compound; symmetry; functional; remark; E_f [eV per atom]
InAu3Pd; Cmcm, #63; r²SCAN+SOC; doubtful: it includes the strain energy of another functional's geometry; -0.25
ZnNi12Cr3; P4/mmm, #123; DFT (PBEsol); -; -0.05
Cd6Sr2RaAs6; P-31m, #162; hybrid DFT (HSE06); -; -0.72
Ag3AuSn4Sb4; P-43m; MACE-MPA-0 (machine-learned potential); -; 0.02
SbAlTe3; P-1, #2; hybrid DFT (HSE06); doubtful: it includes the strain energy of another functional's geometry; -0.25
Ag2Pt3; R-3m, #166; DFT (PBEsol); -; -0.02
PtRb2H6; Fm-3m, #225; hybrid DFT (HSE06); -; -0.45
EuOBr; P4/nmm, #129; DFT (PBEsol); -; -2.60
SrYZn2Ga2; P-3m1; hybrid DFT (HSE06); doubtful: it includes the strain energy of another functional's geometry; -0.54
RbLaTl2Br6; R3; r²SCAN+rVV10; doubtful: it relaxed to a cell whose proportions differ from the given one's by over 8%; -1.84
SrMg2Bi2; C2/m; WC; doubtful: it includes the strain energy of another functional's geometry; -0.55
BaMg2P2O8; P-3; DFT (r2SCAN); -; -3.00
ScAuAl; P-62c; DFT (r2SCAN); -; -0.84
ZnMgSiGeP4; I-4, #82; SCAN+rVV10; -; -0.37
Ni2Mo; P6/mmm, #191; DFT (PBEsol); -; -0.09
Ir2VTe4Se2; Cm, #8; SevenNet-0 (machine-learned potential); -; -0.31